| formula | system | theory | remark | result |
|---|---|---|---|---|
| SiO₂/Si(001) stack | Si dangling bond (backed by three O) (charge 0; spin moment 1 μB; 3.1 Å into the amorphous SiO2 from the interface; nearest its centre are Si at 0.0 Å, O at 1.6 Å and O at 1.6 Å) in a stack | PBEsol on HSE06 geometries | atoms' shifts narrowly missed their lab check; one small model of the interface | initial-state Si 2p XPS shift produced by the defect at a single atomic site 0.0 Å from its center 0.33 eV; mean defect-induced chemical shift of the oxygen 1s binding energy (initial state, 2 atoms at 1.6 Å from the defect centre) 0.08 eV; initial-state O 1s XPS shift produced by the defect at a single atomic site 1.7 Å from its center 0.12 eV; mean defect-induced chemical shift of the silicon 2p binding energy (initial state, 2 atoms at 3.0 Å from the defect centre) 0.02 eV; initial-state Si 2p XPS shift produced by the defect at a single atomic site 3.2 Å from its center 0.02 eV; initial-state O 1s XPS shift produced by the defect at a single atomic site 3.4 Å from its center 0.01 eV |
| HfO2/SiO2 on Si(110) | Si dangling bond (backed by three Si, a centre of the Pb family) (charge -1; 0.4 Å into the Si from the Si/SiO2 interface at the channel's upper face; nearest its centre are Si at 0.0 Å, Si at 2.3 Å and Si at 2.3 Å) in a stack | PBEsol on HSE06 geometries | atoms' shifts narrowly missed their lab check; one small model of the interface | defect-induced ΔEB(Si 2p) (initial state, one atom 4.1 Å from the defect center, higher of 2 distinct values there) -0.18 eV; initial-state O 1s XPS shift produced by the defect at a single atomic site 4.1 Å from its center -0.23 eV |
| nitrogen-containing SiO₂ on the ±(0001) surfaces of 4H-SiC | Si dangling bond (backed by three C) (charge +1; 1.1 Å into the 4H-SiC from the interface at the Si face (0001) of 4H-SiC; nearest its centre are Si at 0.0 Å, C at 1.8 Å and C at 1.8 Å) in a stack | PBEsol on HSE06 geometries | atoms' shifts narrowly missed their lab check; one small model of the interface | initial-state Si 2p XPS shift produced by the defect at a single atomic site 3.2 Å from its center 0.51 eV; mean defect-induced chemical shift of the carbon 1s binding energy (initial state, 3 atoms at 3.3 Å from the defect centre) 0.51 eV; initial-state N 1s XPS shift produced by the defect at a single atomic site 3.5 Å from its center 0.48 eV |